compound	symmetry	theory	lowest photon energy with direct absorption coefficient α_dir ≥ 1 μm⁻¹ [eV]	calculated optical absorption onset relative to E_g [eV]	lowest photon energy with direct absorption coefficient α_dir ≥ 10 μm⁻¹ [eV]	direct absorption coefficient at 589 nm [per μm]	ideal solar conversion efficiency of a 0.5 micron thick PV cell without phonon-assisted absorption [%]
GaVO3	Pnma	r²SCAN+U shifted to the HSE06 gap	2.88	0.27	2.97	0.00	5.5
Ca2(PO4)Br	Pbcm, No. 57	r²SCAN shifted to the HSE06 gap	6.00	0.09	7.22	0.00	0.0
tetragonal tungsten bronze Ba3ZrTa4O15	-	r²SCAN shifted to the HSE06 gap	4.47	0.65	5.03	0.00	0.0
Cs3TlMn2Cl8	P-3m1, No. 164	r²SCAN+U+rVV10 shifted to the HSE06 gap	4.96	0.07	4.96	0.00	0.0
C15H12Cl2N2O3	Cc, No. 9	r²SCAN+rVV10 shifted to the HSE06 gap	3.29	0.01	3.31	0.00	2.3
Li3Ca2PaS6	C2/m, No. 12	r²SCAN shifted to the HSE06 gap	3.46	0.07	3.79	0.00	1.4
Bi(HF)(BF4)2F	P2_1/m, No. 11	r²SCAN+rVV10 shifted to the HSE06 gap	7.69	0.00	7.74	0.00	0.0
Sr5PbO6	C2/m, No. 12	r²SCAN shifted to the HSE06 gap + SOC	3.75	0.00	3.81	0.00	0.4